Relaxed structures from a DFT study of interstitial O near the interface of Al2O3 on GaN(0001)

They can include metastable forms and reference structures, such as a clean host or a free molecule. Learned potentials proposed many of the starting structures, and made any amorphous part.

A periodic cell (Al52Ga75H4N75O80), relaxed in r2SCAN:
286
Lattice="11.4785 0 0 -0.4415 11.47 0 -0.3313 -0.3754 23.6772" pbc="T T T"
N 0.827 10.103 0.047
N 8.783 2.462 0.125
N 2.568 4.014 0.064
N 10.999 4.787 0.096
N 7.91 5.503 0.057
N 6.572 0.178 0.235
N 0.371 1.694 0.193
N 4.786 6.279 0.196
N 1.718 7.072 0.248
N 6.997 8.553 0.161
N 3.931 9.373 0.198
N 10.09 7.832 0.276
N 9.19 10.891 0.289
Ga 5.198 1.493 0.682
Ga 2.187 2.213 0.697
Ga 7.399 3.746 0.682
Ga 2.576 10.643 0.747
Ga 10.515 3.022 0.769
Ga 4.339 4.482 0.756
Ga 1.258 5.248 0.785
Ga 9.628 6.004 0.793
Ga 6.596 6.751 0.786
Ga 3.51 7.582 0.828
Ga 0.376 8.367 0.831
Ga 5.701 9.832 0.826
Ga 10.996 11.348 0.803
Ga 8.334 0.736 0.852
Ga 8.724 9.08 0.878
N 5.203 1.452 2.667
N 2.129 2.213 2.67
N 10.52 2.983 2.722
N 7.413 3.737 2.68
N 4.324 4.498 2.718
N 1.246 5.272 2.733
N 9.634 6.022 2.749
N 6.55 6.794 2.743
N 2.559 10.635 2.71
N 10.969 11.384 2.744
N 8.304 0.698 2.779
N 3.453 7.573 2.762
N 0.371 8.339 2.766
N 8.742 9.095 2.804
N 5.666 9.863 2.763
Ga 3.447 0.949 3.341
Ga 5.656 3.225 3.336
Ga 6.523 0.193 3.368
Ga 0.368 1.708 3.355
Ga 8.742 2.491 3.369
Ga 2.562 3.987 3.357
Ga 10.96 4.759 3.383
Ga 7.861 5.506 3.362
Ga 4.779 6.282 3.36
Ga 1.687 7.051 3.388
Ga 10.075 7.808 3.386
Ga 6.973 8.576 3.406
Ga 3.886 9.367 3.372
Ga 0.811 10.121 3.398
Ga 9.191 10.889 3.395
N 6.514 0.189 5.317
N 3.424 0.945 5.301
N 0.343 1.7 5.314
N 8.733 2.476 5.328
N 5.641 3.231 5.296
N 2.538 3.992 5.317
N 10.94 4.757 5.336
N 7.847 5.522 5.317
N 4.758 6.297 5.314
N 1.663 7.048 5.335
N 10.058 7.812 5.337
N 3.868 9.363 5.323
N 0.783 10.11 5.341
N 9.175 10.885 5.345
N 6.962 8.595 5.35
Ga 5.185 1.455 5.95
Ga 4.313 4.506 5.924
Ga 3.428 7.573 5.948
Ga 11.382 -0.081 5.977
Ga 8.279 0.688 5.964
Ga 2.099 2.208 5.964
Ga 10.501 2.972 5.969
Ga 7.4 3.745 5.957
Ga 1.219 5.269 5.98
Ga 9.607 6.03 5.966
Ga 6.527 6.802 5.954
Ga 0.34 8.322 5.978
Ga 8.74 9.094 5.973
Ga 5.633 9.879 5.963
Ga 2.543 10.635 5.965
N -0.106 -0.099 7.93
N 8.261 0.677 7.921
N 5.158 1.46 7.9
N 2.072 2.206 7.925
N 10.488 2.962 7.929
N 7.385 3.747 7.911
N 4.298 4.518 7.868
N 1.193 5.271 7.949
N 9.585 6.026 7.918
N 6.519 6.822 7.903
N 3.406 7.58 7.897
N 0.324 8.31 7.928
N 8.739 9.089 7.923
N 5.616 9.897 7.913
N 2.519 10.632 7.913
Ga 8.709 2.461 8.54
Ga 5.607 3.241 8.518
Ga 2.548 3.994 8.519
Ga 4.744 6.307 8.49
Ga 6.952 8.626 8.525
Ga 3.85 9.366 8.535
Ga 6.482 0.215 8.582
Ga 3.403 0.937 8.561
Ga 0.311 1.671 8.589
Ga 10.883 4.754 8.575
Ga 7.82 5.534 8.562
Ga 1.656 7.063 8.574
Ga 10.044 7.792 8.585
Ga 0.768 10.082 8.578
Ga 9.159 10.879 8.564
N 4.739 6.329 10.414
N 3.358 0.934 10.518
N 8.693 2.464 10.478
N 5.58 3.261 10.458
N 2.563 3.995 10.47
N 10.843 4.747 10.55
N 7.776 5.537 10.528
N 10.033 7.758 10.54
N 6.939 8.679 10.461
N 3.834 9.379 10.475
N 0.767 10.018 10.53
N 9.15 10.88 10.508
N 6.43 0.277 10.552
N 0.278 1.627 10.573
N 1.664 7.04 10.559
Ga 1.189 5.226 11.003
Ga 2.051 2.224 11.098
Ga 10.433 2.932 11.134
Ga 7.349 3.725 11.061
Ga 4.324 4.575 11.076
Ga 6.468 6.876 11.066
Ga 3.453 7.599 11.095
Ga 8.726 9.103 11.101
Ga 5.59 9.938 11.102
Ga 8.244 0.684 11.182
Ga 5.061 1.55 11.201
Ga 2.501 10.607 11.153
Ga -0.568 11.256 11.217
Ga 9.505 6.022 11.278
Ga 0.302 8.248 11.254
H 8.333 0.657 12.72
O 1.083 5.027 12.832
O 6.513 7.368 12.836
O 1.765 2.483 12.903
O 7.239 3.332 12.886
O 4.697 4.807 12.932
O 3.832 7.543 12.903
O 8.983 8.911 12.927
O 5.288 10.035 12.932
O 4.573 2.063 13.008
O -0.36 10.586 12.976
O 2.498 10.767 13.023
O 10.339 2.997 13.062
O 8.994 6.101 13.137
O 0.171 7.826 13.152
Al 8.067 7.612 13.67
Al 5.566 3.374 13.793
Al 0.482 3.554 13.77
Al 5.259 8.388 13.835
Al 8.679 2.865 13.885
Al 3.965 6.102 13.934
Al 0.795 6.362 13.938
Al 4.056 10.862 14
Al 10.473 9.128 14.067
Al 0.938 11.093 14.124
Al 2.943 2.474 14.237
O 2.797 0.682 14.83
O 8.568 1.322 14.815
O -0.305 5.199 14.827
O 2.374 6.238 14.782
O 0.287 0.83 14.936
Al 9.33 5.713 14.921
O 6.923 8.586 14.862
O 4.111 3.618 15.044
O 4.213 9.417 15.026
O 5.278 0.56 15.131
O 5.04 6.858 15.077
O 9.65 7.61 15.103
O 1.454 3.101 15.244
O 8.943 3.992 15.164
O 0.638 9.661 15.194
O 9.381 10.232 15.202
O 6.602 2.97 15.252
Al 10.093 0.493 15.361
Al 6.9 1.162 15.618
O 7.502 5.926 15.605
Al 7.921 9.606 15.943
Al 6.475 7.284 16.14
O 2.578 0.793 16.288
Al 7.462 4.206 16.294
Al 0.797 1.89 16.546
Al 2.367 6.541 16.534
O 7.118 11.03 16.517
Al -0.172 5.033 16.634
Al 4.064 9.164 16.725
Al 4.477 0.911 16.792
Al 4.321 4.025 16.769
O 10.452 1.31 16.869
O 9.701 5.79 16.922
O 0.705 6.467 16.948
O 2.529 8.276 16.864
Al 0.962 9.236 16.875
Al 9.637 7.589 17.047
O 7.967 8.236 17.079
O 6.166 1.45 17.288
O 0.027 3.481 17.398
O 5.939 4.567 17.379
O 3.244 5.308 17.429
O 5.314 8.033 17.37
O 10.771 8.928 17.43
O 3.892 2.492 17.507
O 4.071 10.731 17.562
O 8.53 3.767 17.75
Al 9.619 2.409 17.958
Al 7.162 0.311 18.08
O 1.396 1.602 18.415
O 1.558 9.947 18.483
O 8.536 1.125 18.677
Al 9.13 5.292 18.691
O 9.739 7.162 18.964
Al 5.093 7.68 19.093
Al 10.319 9.339 19.115
Al 3.451 2.416 19.224
Al 5.966 4.662 19.203
Al 1.548 0.051 19.292
Al 0.446 3.277 19.261
O 8.714 10.095 19.342
O 5.96 10.79 19.318
O 2.238 3.766 19.416
O 10.82 4.902 19.37
Al 2.959 5.4 19.392
Al 4.148 10.648 19.431
O -0.605 11.039 19.373
O 10.501 2.227 19.505
O 4.699 6.01 19.453
O 1.721 6.696 19.454
O 3.762 8.816 19.451
O 3.46 0.612 19.61
Al 1.946 8.493 19.639
Al 9.875 0.521 19.676
O 7.605 5.188 19.715
O 4.97 3.295 19.784
Al -0.145 6.628 19.757
Al 7.163 9.665 19.887
O 6.53 8.081 19.953
O 0.13 8.498 20.056
O 1.619 -0.25 21.177
O 0.577 3.532 21.299
O 3.072 5.194 21.344
O 9.349 0.621 21.414
O 6.785 2.058 21.402
O 4.014 10.626 21.36
O 3.432 2.307 21.48
O 10.82 6.285 21.508
O 2.052 8.682 21.47
Al 5.34 2.977 21.616
O 9.003 3.852 21.588
O 5.872 4.815 21.6
Al 3.208 0.471 21.702
Al 7.664 5.141 21.666
O 8.07 6.926 21.731
O 7.292 9.742 21.652
Al 2.26 3.674 21.838
O 4.861 7.658 21.76
O 10.075 9.262 21.75
Al 0.499 9.612 21.779
Al 8.406 2.132 21.914
Al 10.671 4.477 21.862
Al 6.671 8.062 21.905
Al 4.521 5.914 22.014
Al 3.681 9.002 22.022
Al 9.692 7.509 22.121
Al 8.808 10.474 22.149
H 0.021 1.307 22.848
H 6.276 -0.219 22.891
H 1.391 6.724 22.905
N 3.132 0.534 23.656
N 5.294 2.878 23.66

A periodic cell (Al52Ga75H4N75O80), relaxed in r2SCAN:
286
Lattice="11.4785 0 0 -0.4415 11.47 0 -0.3313 -0.3754 23.6772" pbc="T T T"
N 3.418 0.881 0.015
N 7.861 5.491 0.038
N 8.738 2.447 0.107
N 2.52 3.993 0.093
N 10.952 4.781 0.111
N 0.793 10.094 0.056
N 6.538 0.165 0.238
N 0.334 1.684 0.198
N 4.751 6.246 0.165
N 6.971 8.548 0.16
N 3.907 9.351 0.191
N 1.684 7.057 0.253
N 10.051 7.828 0.292
N 9.155 10.887 0.298
Ga 5.164 1.478 0.691
Ga 2.151 2.191 0.726
Ga 7.354 3.731 0.67
Ga 10.471 3.008 0.763
Ga 4.312 4.457 0.753
Ga 1.219 5.239 0.798
Ga 9.578 5.999 0.796
Ga 6.555 6.742 0.772
Ga 3.486 7.558 0.816
Ga 0.346 8.355 0.837
Ga 5.671 9.819 0.827
Ga 2.549 10.611 0.759
Ga 10.965 11.338 0.812
Ga 8.298 0.728 0.857
Ga 8.69 9.078 0.891
N 5.187 1.441 2.675
N 2.111 2.202 2.688
N 10.502 2.974 2.718
N 7.397 3.729 2.672
N 4.308 4.489 2.716
N 1.227 5.266 2.741
N 9.615 6.017 2.748
N 6.531 6.788 2.731
N 2.544 10.621 2.72
N 8.287 0.693 2.783
N 3.439 7.562 2.755
N 0.357 8.334 2.771
N 8.726 9.092 2.813
N 5.65 9.855 2.764
N 10.955 11.378 2.751
Ga 5.642 3.216 3.334
Ga 6.509 0.184 3.373
Ga 3.433 0.936 3.351
Ga 0.351 1.702 3.365
Ga 8.727 2.487 3.368
Ga 2.548 3.981 3.362
Ga 10.942 4.752 3.383
Ga 7.843 5.5 3.354
Ga 4.764 6.273 3.356
Ga 1.675 7.046 3.392
Ga 10.062 7.804 3.389
Ga 6.958 8.57 3.405
Ga 3.873 9.355 3.375
Ga 0.798 10.114 3.408
Ga 9.18 10.886 3.402
N 6.518 0.185 5.322
N 3.425 0.941 5.309
N 0.35 1.7 5.321
N 8.742 2.474 5.324
N 5.644 3.228 5.295
N 2.541 3.991 5.319
N 10.945 4.755 5.337
N 7.852 5.523 5.305
N 4.761 6.297 5.309
N 1.666 7.05 5.34
N 10.066 7.814 5.339
N 6.968 8.595 5.349
N 3.869 9.363 5.327
N 9.186 10.887 5.349
N 0.788 10.113 5.352
Ga 7.41 3.745 5.942
Ga 4.317 4.507 5.921
Ga 6.534 6.801 5.943
Ga 3.434 7.574 5.949
Ga -0.086 -0.077 5.992
Ga 8.287 0.686 5.961
Ga 5.187 1.452 5.952
Ga 2.107 2.209 5.974
Ga 10.51 2.97 5.973
Ga 1.227 5.269 5.984
Ga 9.614 6.031 5.959
Ga 0.347 8.328 5.988
Ga 8.749 9.097 5.972
Ga 5.635 9.875 5.967
Ga 2.549 10.635 5.982
N -0.072 -0.082 7.948
N 8.288 0.677 7.915
N 5.175 1.459 7.9
N 2.102 2.217 7.936
N 10.521 2.965 7.933
N 7.419 3.752 7.887
N 4.317 4.527 7.862
N 9.612 6.036 7.908
N 6.547 6.824 7.885
N 3.428 7.589 7.896
N 0.35 8.329 7.942
N 8.77 9.102 7.921
N 5.631 9.891 7.918
N 2.539 10.643 7.933
N 1.221 5.278 7.955
Ga 8.737 2.463 8.523
Ga 5.639 3.248 8.487
Ga 2.576 3.999 8.535
Ga 7.849 5.539 8.543
Ga 4.772 6.318 8.478
Ga 6.984 8.623 8.51
Ga 6.508 0.215 8.566
Ga 3.422 0.948 8.593
Ga 0.353 1.686 8.617
Ga 10.909 4.763 8.565
Ga 1.683 7.076 8.574
Ga 10.07 7.801 8.582
Ga 3.861 9.37 8.554
Ga 0.794 10.1 8.613
Ga 9.195 10.892 8.571
N 5.643 3.275 10.405
N 4.79 6.349 10.393
N 7.002 8.671 10.44
N 6.478 0.264 10.526
N 8.738 2.466 10.457
N 2.608 4.016 10.496
N 10.883 4.763 10.537
N 7.828 5.544 10.503
N 10.077 7.771 10.539
N 3.849 9.383 10.501
N 9.216 10.907 10.518
N 3.388 0.956 10.556
N 0.349 1.665 10.61
N 1.701 7.065 10.555
N 0.806 10.052 10.58
Ga 7.4 3.736 11.021
Ga 4.395 4.584 11.048
Ga 1.228 5.255 10.988
Ga 5.642 9.917 11.045
Ga 10.472 2.95 11.103
Ga 6.522 6.87 11.059
Ga 3.496 7.584 11.122
Ga 8.78 9.128 11.087
Ga 8.282 0.689 11.165
Ga 5.135 1.562 11.176
Ga 2.115 2.268 11.2
Ga 0.344 8.273 11.245
Ga 2.543 10.637 11.221
Ga -0.069 -0.159 11.277
Ga 9.542 6.034 11.265
H 8.353 0.677 12.701
O 1.059 5.152 12.818
O 6.634 7.355 12.826
O 4.74 2.115 12.899
O 7.336 3.39 12.86
O 4.856 4.847 12.857
O 3.874 7.412 12.922
O 9.092 9.012 12.92
O 5.379 9.889 12.863
O 1.748 2.641 13.011
O 10.351 3.048 13.035
O 9.052 6.147 13.121
O -0.236 10.811 13.081
O 2.596 10.85 13.126
O 0.232 7.97 13.175
Al 5.653 3.402 13.664
Al 8.187 7.696 13.659
Al 0.395 3.729 13.756
Al 5.326 8.251 13.79
Al 8.73 2.887 13.85
Al 0.797 6.477 13.938
Al 4.212 10.729 13.907
Al 3.98 5.945 14.008
Al 10.597 9.306 14.051
Al 1.579 -0.153 14.286
Al 2.726 2.719 14.487
O 8.586 1.344 14.766
O -0.352 5.293 14.781
O 2.345 6.272 14.813
O 5.441 0.484 14.879
O 3.978 3.982 14.948
Al 9.297 5.731 14.916
O 6.98 8.572 14.864
O 4.312 9.309 14.959
O 0.335 0.911 15.117
O 2.895 1.09 15.089
O 5.087 6.801 15.082
O 9.642 7.626 15.103
O 6.512 2.989 15.237
O 8.95 3.982 15.169
O 0.737 9.81 15.247
O 9.43 10.263 15.216
Al 10.091 0.521 15.373
O 1.211 3.329 15.369
Al 6.933 1.13 15.55
O 7.517 5.899 15.621
Al 7.96 9.612 15.948
Al 6.525 7.267 16.143
Al 4.346 1.058 16.258
Al 7.435 4.198 16.284
O 7.181 11.061 16.522
Al 0.578 1.981 16.625
Al -0.201 4.954 16.57
Al 2.289 6.481 16.57
Al 4.077 8.933 16.603
Al 4.331 4.141 16.708
O 3.113 11.028 16.842
O 10.297 1.352 16.893
O 9.692 5.776 16.927
O 2.504 8.203 16.865
Al 1.049 9.317 16.907
O 0.666 6.342 17.034
Al 9.679 7.584 17.019
O 5.989 1.336 17.145
O 7.998 8.245 17.09
O 3.771 2.539 17.171
O 5.922 4.575 17.384
O 5.321 7.914 17.389
O 10.842 8.904 17.412
O -0.125 3.484 17.525
O 3.227 5.312 17.475
O 4.162 10.387 17.649
O 8.458 3.779 17.764
Al 9.53 2.429 18.03
Al 7.055 0.34 18.053
O 1.517 1.413 18.104
O 1.586 9.856 18.578
O 8.428 1.149 18.729
Al 9.052 5.335 18.674
Al 3.285 2.316 18.875
O 9.718 7.194 18.953
Al 5.067 7.632 19.126
Al 10.316 9.316 19.084
Al 1.561 0.003 19.233
Al 5.889 4.615 19.224
O 2.111 3.666 19.323
O 8.707 10.096 19.335
O 5.914 10.778 19.308
O -0.613 11.036 19.303
Al 0.278 3.432 19.396
Al 2.908 5.307 19.405
O 3.433 0.595 19.541
O 10.51 2.169 19.522
O 10.675 4.92 19.477
O 4.644 5.974 19.503
O 1.668 6.629 19.514
Al 4.105 10.607 19.527
O 4.797 3.235 19.648
O 3.751 8.745 19.598
Al 9.827 0.469 19.654
O 7.538 5.192 19.707
Al 1.921 8.423 19.707
Al -0.202 6.639 19.792
Al 7.144 9.662 19.867
O 6.51 8.076 19.952
O 0.091 8.485 20.089
O 1.585 -0.257 21.16
O 6.718 2.044 21.344
O 0.53 3.586 21.314
O 3.036 5.098 21.323
O 9.303 0.605 21.399
O 3.955 10.628 21.392
Al 5.229 2.905 21.545
O 5.813 4.727 21.527
O 10.782 6.306 21.549
O 2.001 8.651 21.523
O 3.399 2.263 21.574
O 8.95 3.834 21.585
Al 7.608 5.116 21.65
O 7.26 9.737 21.639
O 8.033 6.906 21.73
Al 3.145 0.463 21.753
O 4.849 7.614 21.778
O 10.034 9.266 21.767
Al 0.458 9.605 21.79
Al 8.337 2.11 21.892
Al 2.224 3.613 21.885
Al 10.6 4.505 21.896
Al 6.644 8.054 21.904
Al 4.486 5.862 21.972
Al 3.654 8.962 22.009
Al 9.642 7.519 22.142
Al 8.767 10.472 22.159
H 6.242 -0.229 22.895
H -0.009 1.287 22.853
H 1.346 6.712 22.909
N 5.259 2.851 23.654

A periodic cell (Al52Ga75H4N75O80, charge -1, net moment 1 μB), relaxed in r2SCAN:
286
Lattice="11.4785 0 0 -0.4415 11.47 0 -0.3313 -0.3754 23.6772" pbc="T T T"
N 8.771 2.463 0.12
N 2.559 4.017 0.051
N 10.982 4.787 0.116
N 7.896 5.506 0.058
N 0.822 10.081 0.073
N 6.568 0.176 0.243
N 0.367 1.689 0.189
N 4.79 6.277 0.215
N 7.001 8.558 0.163
N 3.932 9.361 0.219
N 1.714 7.064 0.259
N 10.083 7.823 0.281
N 9.181 10.894 0.291
Ga 5.194 1.493 0.681
Ga 2.191 2.211 0.674
Ga 7.383 3.747 0.673
Ga 4.331 4.474 0.747
Ga 2.576 10.639 0.744
Ga 8.328 0.737 0.85
Ga 10.507 3.014 0.763
Ga 1.255 5.239 0.783
Ga 9.611 6.001 0.799
Ga 6.596 6.757 0.79
Ga 3.506 7.574 0.837
Ga 0.37 8.351 0.842
Ga 5.701 9.83 0.83
Ga 10.994 11.341 0.796
Ga 8.724 9.081 0.878
N 5.205 1.45 2.673
N 2.13 2.211 2.662
N 10.519 2.978 2.721
N 7.413 3.735 2.681
N 4.322 4.495 2.719
N 1.245 5.267 2.736
N 2.56 10.631 2.715
N 10.971 11.381 2.743
N 8.305 0.697 2.781
N 9.632 6.019 2.756
N 6.552 6.794 2.751
N 3.452 7.568 2.773
N 0.371 8.331 2.778
N 8.745 9.094 2.807
N 5.669 9.861 2.771
Ga 3.447 0.947 3.336
Ga 0.372 1.705 3.35
Ga 5.656 3.224 3.333
Ga 6.524 0.192 3.369
Ga 8.742 2.491 3.367
Ga 2.563 3.981 3.354
Ga 10.961 4.754 3.381
Ga 7.86 5.503 3.364
Ga 4.78 6.277 3.36
Ga 1.688 7.043 3.395
Ga 10.075 7.805 3.39
Ga 6.976 8.575 3.409
Ga 3.887 9.364 3.372
Ga 0.813 10.117 3.396
Ga 9.195 10.889 3.393
N 6.519 0.187 5.32
N 3.427 0.944 5.3
N 0.35 1.698 5.312
N 8.741 2.475 5.328
N 5.646 3.23 5.297
N 2.542 3.989 5.317
N 10.947 4.753 5.338
N 7.853 5.52 5.319
N 4.764 6.294 5.317
N 1.669 7.044 5.343
N 10.066 7.809 5.34
N 3.873 9.36 5.326
N 0.789 10.108 5.343
N 9.184 10.884 5.345
N 6.97 8.593 5.354
Ga 5.188 1.454 5.947
Ga 4.316 4.505 5.925
Ga 11.392 -0.081 5.979
Ga 8.287 0.685 5.96
Ga 2.105 2.207 5.968
Ga 10.509 2.968 5.972
Ga 7.406 3.743 5.955
Ga 1.226 5.264 5.986
Ga 9.615 6.026 5.966
Ga 6.533 6.799 5.954
Ga 3.435 7.571 5.953
Ga 0.347 8.321 5.982
Ga 8.749 9.092 5.972
Ga 5.637 9.876 5.964
Ga 2.55 10.635 5.965
N -0.087 -0.096 7.933
N 8.274 0.673 7.915
N 5.164 1.46 7.896
N 2.084 2.207 7.929
N 10.502 2.959 7.933
N 7.396 3.746 7.907
N 4.3 4.519 7.869
N 9.599 6.024 7.916
N 6.53 6.818 7.9
N 3.417 7.579 7.904
N 0.338 8.311 7.932
N 8.755 9.086 7.919
N 5.623 9.891 7.913
N 2.53 10.634 7.912
N 1.205 5.267 7.955
Ga 8.719 2.457 8.535
Ga 5.614 3.243 8.512
Ga 2.557 3.99 8.538
Ga 4.756 6.304 8.495
Ga 6.968 8.622 8.518
Ga 3.854 9.368 8.543
Ga 6.491 0.214 8.569
Ga 3.411 0.938 8.572
Ga 0.329 1.673 8.606
Ga 10.895 4.754 8.58
Ga 7.836 5.534 8.56
Ga 1.666 7.06 8.581
Ga 10.058 7.789 8.589
Ga 0.785 10.083 8.587
Ga 9.177 10.877 8.559
N 5.588 3.27 10.442
N 4.759 6.327 10.418
N 6.966 8.673 10.449
N 6.443 0.27 10.527
N 3.371 0.936 10.524
N 8.701 2.459 10.47
N 2.571 3.991 10.492
N 7.801 5.54 10.521
N 10.055 7.754 10.541
N 3.836 9.383 10.485
N 0.794 10.019 10.536
N 9.179 10.878 10.497
N 0.304 1.637 10.591
N 10.857 4.749 10.551
N 1.678 7.037 10.562
Ga 7.356 3.73 11.042
Ga 1.2 5.227 11.02
Ga 10.438 2.933 11.13
Ga 4.334 4.574 11.097
Ga 6.492 6.872 11.065
Ga 3.467 7.594 11.099
Ga 8.753 9.104 11.1
Ga 5.612 9.929 11.071
Ga 8.257 0.671 11.161
Ga 5.088 1.552 11.199
Ga 2.081 2.223 11.155
Ga 2.514 10.623 11.187
Ga -0.544 11.262 11.231
Ga 9.522 6.021 11.295
Ga 0.321 8.251 11.266
H 8.325 0.589 12.688
O 6.572 7.36 12.829
O 7.225 3.387 12.86
O 1.082 5.032 12.851
O 3.846 7.527 12.901
O 9.044 8.921 12.918
O 5.326 9.978 12.892
O 4.623 2.061 12.959
O 1.784 2.459 12.97
O 10.311 3.04 13.043
O 4.662 4.817 12.953
O -0.283 10.606 12.967
O 2.529 10.873 13.08
O 9.03 6.101 13.16
O 0.201 7.831 13.157
Al 8.128 7.631 13.673
Al 5.526 3.376 13.779
Al 0.454 3.565 13.768
Al 5.301 8.344 13.819
Al 8.639 2.92 13.863
Al 4.121 10.805 13.948
Al 3.933 6.109 13.972
Al 0.778 6.362 13.971
Al 10.554 9.172 14.075
Al 0.997 11.194 14.179
Al 2.863 2.42 14.403
O 8.495 1.324 14.683
O 0.166 0.935 14.751
O 2.348 6.288 14.826
O -0.303 5.179 14.861
O 6.961 8.584 14.853
O 5.331 0.518 14.997
Al 9.34 5.711 14.976
O 4.24 9.377 14.986
O 4.075 3.592 15.064
O 5.074 6.856 15.052
O 9.698 7.612 15.113
Al 9.992 0.501 15.222
O 2.855 0.788 15.237
O 6.593 2.981 15.207
O 8.929 3.989 15.179
O 0.619 9.745 15.173
O 9.373 10.239 15.162
O 1.362 3.119 15.281
Al 6.874 1.168 15.55
O 7.498 5.922 15.652
Al 7.933 9.62 15.949
Al 6.49 7.303 16.136
Al 7.41 4.199 16.292
Al 0.548 1.836 16.355
O 7.115 11.061 16.474
Al 4.348 0.883 16.576
Al 2.284 6.631 16.588
O 10.272 1.343 16.737
Al -0.168 4.94 16.691
Al 4.004 9.15 16.679
Al 4.213 3.972 16.809
O 9.704 5.78 16.927
O 2.421 8.386 16.86
Al 0.939 9.711 16.948
O 1.378 0.295 17.04
O 0.664 6.379 17.049
Al 9.723 7.614 17.047
O 8.013 8.252 17.075
O 6.04 1.438 17.185
O 5.304 8.06 17.34
O 3.638 2.38 17.431
O 0.025 3.348 17.442
O 5.868 4.485 17.369
O 3.233 5.368 17.411
O 10.811 9.013 17.452
O 3.927 10.752 17.454
O 8.483 3.769 17.742
Al 7.064 0.344 18.017
Al 9.552 2.398 17.955
O 8.46 1.099 18.655
Al 9.105 5.298 18.671
O 1.609 9.954 18.69
O 9.758 7.199 18.946
Al 5.111 7.688 19.066
Al 10.315 9.338 19.142
O 1.473 1.763 19.241
Al 3.251 2.377 19.236
Al 5.922 4.631 19.184
O 5.899 10.757 19.22
O 10.786 4.9 19.347
Al 1.538 0.045 19.443
Al 0.421 3.247 19.39
O 2.216 3.916 19.443
Al 2.969 5.469 19.381
O 4.715 6.024 19.438
O 3.773 8.788 19.442
O 8.707 10.105 19.39
Al 4.085 10.617 19.366
O -0.625 11.061 19.377
O 10.395 2.229 19.504
O 1.713 6.725 19.467
Al 9.818 0.51 19.672
O 3.53 0.579 19.684
O 4.888 3.278 19.728
O 7.571 5.19 19.694
Al -0.146 6.622 19.738
Al 1.944 8.488 19.686
O 6.535 8.098 19.942
Al 7.126 9.7 19.873
O 0.108 8.498 20.122
O 1.626 -0.309 21.275
O 0.537 3.567 21.333
O 9.311 0.624 21.418
O 6.76 2.075 21.38
O 3.065 5.248 21.38
O 4.036 10.583 21.385
O 3.423 2.323 21.507
O 10.794 6.28 21.502
O 2.061 8.626 21.516
Al 5.287 2.963 21.561
O 8.976 3.863 21.596
O 5.848 4.794 21.585
Al 7.636 5.14 21.643
O 7.251 9.768 21.647
Al 3.239 0.451 21.678
O 8.053 6.925 21.727
Al 2.251 3.707 21.796
O 4.877 7.65 21.776
O 10.046 9.258 21.784
Al 0.501 9.562 21.809
Al 8.379 2.138 21.903
Al 10.635 4.496 21.892
Al 6.665 8.075 21.893
Al 4.526 5.915 22.034
Al 3.688 8.983 22.04
Al 9.677 7.507 22.121
Al 8.782 10.474 22.145
H 0.019 1.296 22.845
H 6.262 -0.232 22.898
H 1.401 6.721 22.916
N 3.139 0.528 23.66
N 5.287 2.873 23.661
